{"formula": "TlI-type SnS", "case": "uniaxially strained by +2.4% along [001]", "xc": "revPBE", "mean electron mass [electron masses]": 0.21, "measured": "unstrained SnS (Pnma): electron mass = 0.45 m_e (density-of-states, approximate)"}
{"formula": "h-BN", "sg": "P63/mmc", "case": "uniaxially strained by -1.5% along [0001]", "xc": "LDA", "mean electron mass [electron masses]": 0.49}
{"formula": "beta-quartz SiO2", "case": "+2% (0001) biaxial strain, out-of-plane dimension fixed", "xc": "PBE", "mean electron mass [electron masses]": 0.51, "measured": "SiO2 (amorphous): electron mass = 0.5 m_e (film, tunnelling effective mass, thermally grown thin oxide, Fowler-Nordheim tunnelling)"}
{"formula": "Y6ScInN8", "sg": "C2/m", "case": "biaxially strained by -1% in the (001) plane", "xc": "PBEsol", "mean electron mass [electron masses]": 0.24}